Crystal & Symmetry & Functional & Shear modulus [GPa] & Young's modulus of elasticity [GPa] & Poisson's ratio & Volumetric mass density [g/cc] & Bulk modulus of elasticity [GPa] & Universal anisotropic index \\
\hline
Zr2NiGeSi & C2/m & DFT-r2SCAN & 87.9 & 222 & 0.26 & 6.90 & 157 & 0.36 \\
BeCu2GeS4 & I-42m, #121 & DFT-r2SCAN & 43.7 & 113 & 0.29 & 4.08 & 88.6 & 0.68 \\
hafnium sulphate & Pnma, #62 & DFT-r2SCAN & 45.3 & 116 & 0.28 & 4.82 & 87.2 & 0.18 \\
Nb4Pd & Fmmm & DFT-r2SCAN & 49.9 & 137 & 0.38 & 9.19 & 183 & 0.12 \\
NiCa2B10 & Pbam, #55 & DFT-r2SCAN & 125 & 299 & 0.20 & 3.17 & 166 & 0.75 \\
GaYb2 & Pnma, #62 & DFT-r2SCAN & 21.7 & 54.6 & 0.26 & 8.88 & 34.7 & 0.99 \\
C14H11NO2 & P-1 & r2SCAN+rVV10 & 6.7 & 17.5 & 0.30 & 1.53 & 13.2 & 7.1 \\
BiLa2SbTe2 & P-4m2, #115 & r2SCAN+rVV10 & 32.3 & 81.7 & 0.27 & 7.50 & 57.4 & 0.84 \\
aluminum orthovanadate & P-1, #2 & DFT-r2SCAN & 60.4 & 155 & 0.29 & 3.33 & 120 & 0.22 \\
CuPd6Mo & P4/mmm, #123 & DFT-r2SCAN & 78.4 & 208 & 0.33 & 11.4 & 201 & 1.4 \\
BaCa6Mg2 & C2/m & DFT-r2SCAN & 8.9 & 23.1 & 0.29 & 1.94 & 18.6 & 3.7 \\
Ag3PtBa4 & Pmm2, #25 & DFT-r2SCAN & 12.7 & 33.0 & 0.30 & 6.45 & 27.1 & 0.20 \\